First-principles data

N in P6_3/mmc (biaxial ε_∥ = -2%, (0001) plane) was studied in rev-vdW-DF2, where its average electron effective mass equals 1.73 m0.